{"compound": "triclinic Cu5Cr2O10", "space_group": "P-1, No. 2", "method": "r2SCAN+U", "average Bader charge of Cu [e]": 1.20, "average Bader charge of Cr [e]": 2.11, "average Bader charge of O [e]": -1.02}
{"compound": "orthorhombic LiCaSb", "space_group": "Pnma, No. 62", "system": "Mössbauer signal from 121Sb nuclei", "method": "r2SCAN", "Sb isomer shift relative to InSb [mm/s]": 1.80, "quadrupole coupling eQV_zz at the Sb site [mm/s]": -2.09, "V_zz(Sb) [×10²¹ V/m²]": 4.77, "(V_xx − V_yy)/V_zz at the Sb site": 0.20}